First-principles data

With HSE06 hybrid DFT, we obtain for the (100) face of BeZnS2 (Pna21) (6.2 Å film) an electron affinity of 2.6 eV.
With DFT (PBEsol), we obtain for the (11-20) face of Co3Ag3Cu (R3m) (6.7 Å film) a surface energy of 1.5 J/m2.
With DFT (PBEsol), we obtain for La3FeAu (C2/m) a magnetic moment of 0.1 μB/atom.
Calculations on the (11-20) face of RbHgTlCl6 (P312) (10.2 Å film) with HISS (remark: doubtful: it includes the strain energy of another functional's geometry) yield a surface energy of 0.1 J/m2.